Computed values

Task: estimate the GFN1-xTB (tight binding) result for Ge2Si13C [Cm].
Answer: density of states N(E) averaged over approximately EF ± 0.4 eV 0.092 states/eV per atom

Q: What does r²SCAN give for ZrCs2Cl4Br2 [C2/m]?
A: The computed maximum bandgap in the neighbourhood of the Fermi energy is 3.620 eV and the computed HOMO-LUMO gap is 3.620 eV.

Q: What does r²SCAN give for Mg2TiAu3 [P4/mmm]?
A: The magnetic moment is 0.19 μB per atom.

Task: estimate the HISS result for the Cu8Pd(100) surface [I4/mmm] (7.6 Å thick film).
Answer: WF 4.24 eV

Task: estimate the HSE06 result for Cu substituting for Fe in Fe4Ir3Ni [C2/m] (1 in 16) (remark: not the ground state).
Answer: density of states N(E) averaged over approximately EF ± 0.4 eV 0.410 states/eV per atom, spin polarization near the Fermi level -30.61 %, total spin moment per cell 59.76 μ_B and maximum atom-resolved spin moment 3.439 μ_B

Task: estimate the r²SCAN result for the Ru2MnTa3(110) surface [P4/mmm] (8.6 Å thick film).
Answer: computed Eg 0.00 eV

Q: What does r2SCAN+SOC give for the Mo3W5(110) surface [P4/mmm] (8.9 Å thick film) (remark: doubtful)?
A: The density of states N(E) averaged over approximately EF ± 0.2 eV is 0.750 states/eV per atom.

Q: What does rev-vdW-DF2 give for Y8Cu3Au3Zn2 [I4/mmm]?
A: The density of states N(E) averaged over approximately EF ± 0.4 eV is 0.734 states/eV per atom.

Q: What does HSE06 give for the SnCo4Sc5(110) surface [P4/mmm] (8.7 Å thick film) (remark: doubtful)?
A: The magnetic moment is 0.20 μB per atom.

Q: What does LAK give for a Bi substitutional on Ti (Bi_Ti) (site 2 of 2) in Al3Ti [I4/mmm] (25% Bi doping)?
A: The density of states N(E) averaged over approximately EF ± 0.4 eV is 0.332 states/eV per atom.

Task: estimate the PET-OMAD-S (machine-learned potential) result for RuWO5 [Pmma].
Answer: volume 12.9 Å³/atom

Task: estimate the optB88-vdW result for the (100) surface of TiNb3C2N2 [I4/mmm] (10.9 Å film).
Answer: density of states N(E) averaged over approximately EF ± 0.2 eV 0.418 states/eV per atom